Calculated properties

| crystal | symmetry | case | functional | E_strained − E_unstrained [meV atom⁻¹] | average in-plane stress (σ_xx + σ_yy)/2 (tensile > 0) [GPa] |
|---|---|---|---|---|---|
| Ag2ZnSnSTe3 | Cm | under biaxial strain of +1% in the (001) plane | r²SCAN | 0.825 | 0.458 |